| Compound | Space group | Method | Result |
|---|---|---|---|
| CrMnLaCaO6 | Pc | r2SCAN+U | Ca-site Vzz -2.00 ×10²¹ V/m²; asymmetry parameter of the electric field gradient at Ca 0.52; Ca NQCC (absolute value) 1.97 MHz; highest Ca NQR frequency 0.411 MHz; La-site Vzz -9.36 ×10²¹ V/m²; asymmetry parameter of the electric field gradient at La 0.63 |
| CuIrZr | Cmcm | DFT-r2SCAN | elastic stiffness constant C44 55.4 GPa; elastic stiffness constant C55 94.6 GPa; elastic stiffness constant C66 61.6 GPa |
| SrHAsO4·H2O | Pbca | DFT-r2SCAN | m*_DOS (electrons) 0.49 m₀; NC (300 K) 8.6e+18 per cm³; spacing of the two lowest CBs 0.61 eV; effective hole mass 41 m₀; hole DOS mass mdh 25 m₀; effective density of states in the valence band at 300 K 3.2e+21 per cm³ |
| MgCu2SiSe3S | Cm | DFT-r2SCAN | electron mass parallel to the b-axis 0.20 m₀; me* (26° from [001]) 0.21 m₀; me* at 26° from the (100) plane normal 0.21 m₀ |
| Al2ZnRh4Mg | P4/mmm | DFT-r2SCAN | ωp 5.94 eV; rms Fermi velocity ⟨v_F²⟩^(1/2) 8.32 ×10⁵ m/s; interconnect figure of merit ρλ 12.0 ×10⁻¹⁶ Ω m²; minimum plasma frequency 5.60 eV; ωp,max 6.10 eV; ρ0λ along the best axis 11.4 ×10⁻¹⁶ Ω m² |
| tungsten(V) fluoride | C2/c | r2SCAN+U+rVV10 | hole effective mass along a direction 2° from [101] 3.7 m₀; hole effective mass along a direction 17° from [10−1] 12 m₀; effective mass of holes in the b direction 45 m₀ |
| Ga12AgSc4 | Im-3m | DFT-r2SCAN | formation energy -0.43 eV per atom |
| PuAgLiCl6 | P-31c | r2SCAN+U | plutonium site moment 3.91 μ_B |
| In2BaGe2 | Pnma | DFT-r2SCAN | average volume per atom 28.4 Å³/atom |
| Nb2AuAl | I4/mmm | DFT-r2SCAN | C_abs/V of a small sphere in water (400–700 nm) 11 μm²/μm³; C_abs/V of a small sphere in water (700–1350 nm) 5.3 μm²/μm³ |
| Rh2Ni2Ca3As4 | P-3m1 | DFT-r2SCAN | optical dielectric constant (real part, 633 nm) 3.4; imaginary part of the dielectric function at 633 nm 12 |
| Rh2HoSi2 | I4/mmm | DFT-r2SCAN | 5d-projected local density of states at the Fermi level per eV per holmium atom 0.66; 4d-projected local density of states at the Fermi level per eV per rhodium atom 0.39; 3p-projected local density of states at the Fermi level per eV per silicon atom 0.24 |
| Ni2CuAgF8 | Cmmm | r2SCAN+U | average volume per atom 12.0 Å³/atom |
| RuLi2K3F9 | P-3m1 | r2SCAN shifted to the HSE06 gap | n(0) 1.52; electronic part of the relative permittivity (εel) 2.32; real refractive index (589 nm) 1.55; static electronic birefringence 0.000; birefringence Δn at 589 nm 0.015; direct-transition absorption onset at α = 1 × 10⁴ cm⁻¹ 2.47 eV |
| YRa2O3Cl | P4/nmm | DFT-r2SCAN | conduction-band effective mass parallel to the ab plane 0.39 m₀; electron effective mass along the c axis 1.3 m₀ |
| HfPd2Zn | Pmmn | DFT-r2SCAN | colour parameter L* 75; a* 1; CIELAB b* 1; C* value in CIELAB color space 1 |
| AlPt3RbO8 | Cm | DFT-HSE06 | calculated VBM–CBM gap 2.87 eV |
| Mn(C3H6O)2(SCN)2 | P-1 | r2SCAN+rVV10 | average electron effective mass 5.40 m₀ |
| RbCsGeTe2Se | C2/m | r2SCAN+rVV10 | average volume per atom 40.3 Å³/atom |
| InAuNiSc | F-43m | DFT-r2SCAN | mean net atomic charge of Sc from Bader analysis 1.59 e; mean net atomic charge of Ni from Bader analysis -0.62 e; mean net atomic charge of Au from Bader analysis -1.30 e; mean net atomic charge of In from Bader analysis 0.32 e |
| BaIn4Sn2 | Cmmm | DFT-r2SCAN | C_abs/V of a small sphere in water (400–700 nm) 12 μm²/μm³; C_abs/V of a small sphere in water (700–1350 nm) 3.2 μm²/μm³ |
| KHPO3F | P21 | r2SCAN+SOC | bandgap (r2SCAN, SOC included) 6.04 eV |
| Ga3Ir2Sc2 | C2/m | DFT-r2SCAN | elastic stiffness constant C11 183 GPa; elastic stiffness constant C12 108 GPa; elastic stiffness constant C13 86.4 GPa; elastic stiffness constant C22 245 GPa; elastic stiffness constant C23 117 GPa; elastic stiffness constant C33 185 GPa |
| SnCa6O8 | Fm-3m | DFT-r2SCAN | mean net atomic charge of Ca from Bader analysis 1.55 e; mean net atomic charge of Sn from Bader analysis 2.43 e; mean net atomic charge of O from Bader analysis -1.47 e |
| Ir4MnY2Si3 | P-4m2 | DFT-r2SCAN | Y 4d PDOS per atom integrated over occupied states 2.0; barycentre of the filled part of the Y 4d band referenced to the Fermi energy -2.99 eV; Mn 3d PDOS per atom integrated over occupied states 5.6; barycentre of the filled part of the Mn 3d band referenced to the Fermi energy -2.84 eV; Ir 5d PDOS per atom integrated over occupied states 8.1; barycentre of the filled part of the Ir 5d band referenced to the Fermi energy -3.41 eV |
| ZrGaSr2S5 | Cmc21 | DFT-r2SCAN | calculated VBM–CBM gap 0.00 eV |
| GeV(BO3)2 | R-3 | r2SCAN+U | formation energy -2.37 eV per atom |
| LaMnPdSi2 | I-4m2 | DFT-r2SCAN | Mn NQCC (absolute value) 0.326 MHz; highest Mn NQR frequency 0.098 MHz; Pd-site Vzz 1.17 ×10²¹ V/m²; asymmetry parameter of the electric field gradient at Pd 0.00; Pd NQCC (absolute value) 18.6 MHz; highest Pd NQR frequency 5.58 MHz |
| B3AsO6 | C2 | r2SCAN shifted to the HSE06 gap | nb(589 nm) 1.67; refractive index at 589 nm in a direction 40° from the a axis 1.72; principal index of refraction at λ = 589 nm with vibration direction 25° from c 1.87 |
| Rh2La5Ge | I4/mcm | DFT-r2SCAN | formation energy -0.71 eV per atom |
| CsRbMgF4 | I4mm | DFT-r2SCAN | B0 39 GPa |
| BiAg5F8 | I-4 | DFT-r2SCAN | F 2p PDOS per atom integrated over occupied states 5.7; VBM-referenced center of mass of the occupied F 2p partial DOS -3.81 eV |